First-principles data

crystal	case	functional	remark	result
otherwise H-covered Si(110)	reaction GeH3CH3(g) → GeH2CH3* + H* (dissociative adsorption) at two bonded surface atoms (bare Si and bare Si), 1.25 nm² cell	transition-state theory on rev-vdW-DF2//r²SCAN+rVV10	r2SCAN+rVV10 missed its lab check on barriers	lg(r/s⁻¹) per free surface site, gas → TS, 1 Torr, 400 °C 1.6; lg(r/s⁻¹) per free surface site, gas → TS, 1 Torr, 600 °C 1.7; lg(r/s⁻¹) per free surface site, gas → TS, 1 Torr, 800 °C 1.7; lg(r/s⁻¹) per free surface site, gas → TS, 1 Torr, 1000 °C 1.8; log10 of the rate constant in s⁻¹ from the adsorbed state at 400 °C 9.2; log10 of the rate constant in s⁻¹ from the adsorbed state at 600 °C 10.0
OH-terminated SiO2(101) (α-cristobalite, single silanols, 4.9 OH nm⁻²)	etch step (*NH)(*O)2SiF + CH3F(g) → (*NH)(*O)SiF2 + *OCH3 (CH3F breaking the Si-O back bond; NH in place of one of the site's O neighbours), computational cell spanning 1.63 nm² in the surface plane	transition-state theory on HSE06-D3(BJ)//r²SCAN+rVV10	r2SCAN+rVV10 missed its lab check on barriers	common logarithm of the rate in s⁻¹ per empty site for crossing the barrier from the gas at 1 Torr and 25 °C -52.1; common logarithm of the rate in s⁻¹ per empty site for crossing the barrier from the gas at 1 Torr and 250 °C -29.2; common logarithm of the rate in s⁻¹ per empty site for crossing the barrier from the gas at 1 Torr and 600 °C -16.8; log10 of the rate constant in s⁻¹ for reaction from the adsorbed state at 25 °C -48.2; log10 of the rate constant in s⁻¹ for reaction from the adsorbed state at 250 °C -22.8; log10 of the rate constant in s⁻¹ for reaction from the adsorbed state at 600 °C -9.3